* zinc blende ZnS (space group F-43m, No. 216), under uniaxial strain of +3% in the [001] direction: DFT (LDA) electron effective mass m* 0.17 m_0 [observed: unstrained ZnS (cubic, F-43m): electron mass 0.34 m_e]